We ran rev-vdW-DF2 on the band of the symmetric C-H stretch of CH3 bonded to C (2 modes per cell) at the reacting site after the step O-H* + SiMe3(NEt2) → O-SiMe2(NEt2)* + CH4 on amorphous SiO2 surface model (OH coverage = 4.1 nm⁻²) (cell area 1.5 nm²) (remark: such values missed their lab check in r2SCAN+rVV10; one small patch, and a learned potential made the glass; the product may have lower forms) and found that its harmonic freq. (intensity-weighted avg.) is 2946 cm⁻¹.